First-principles data

compound, system, method, remark, ¹⁷O QCC (C_Q) [MHz]
"a-InGaZnO₄ (low density, 5.24 g/cc)", "O atom (bonded to 2 In and 1 Zn at 1.97 to 2.10 Å), melt-quench model no. 4, without defects", r2SCAN with semicore states, "such values missed their lab check; a learned potential made the glass; the sign means little, as η is near 1", 4.77